{"formula": "Cu + Y system (two neutral atoms in free space)", "case": "zero of energy at infinitely separated atoms, lowest electronic state obtained", "xc": "scalar-relativistic LDA", "remark": "not checked against measurements", "interaction energy (0.6 Å apart) [eV]": 1005.5, "interaction energy (0.7 Å apart) [eV]": 547.3, "interaction energy (0.8 Å apart) [eV]": 308.5, "interaction energy (0.9 Å apart) [eV]": 182.4, "interaction energy (1 Å apart) [eV]": 111.5, "interaction energy (1.1 Å apart) [eV]": 69.20}